First-principles data

Task: estimate the r²SCAN+D3(BJ) result for Cl substituting for Se in Ga2SeS (space group R3m) (1 in 7) (remark: doubtful: the moment doesn't fit the electron count, so bands are partly filled on this k-mesh).
Answer: net spin magnetization integrated over the cell 0.771 Bohr magnetons and maximum local spin moment 0.025 Bohr magnetons